Simulation summary

1. TiTaN₂ in #187, P = 2 GPa: LAK near-Fermi-level density of states (DOS, window half-width ≈ 0.2 eV) 0.432 states/eV per atom, average Fermi velocity 3.853 10⁵ m/s